DFT results

Compound & Space group & Theory & Near-Fermi-level density of states (DOS, window half-width ≈ 0.2 eV) [states/eV per atom] & Largest atomic spin magnetic moment [Bohr magnetons] & Largest absolute orbital contribution to an atom's magnetic moment [Bohr magnetons] \\
\hline
cubic ZrTiMn4 & F-43m, No. 216 & PBEsol+SOC & 1.142 & 0.705 & 0.007 \\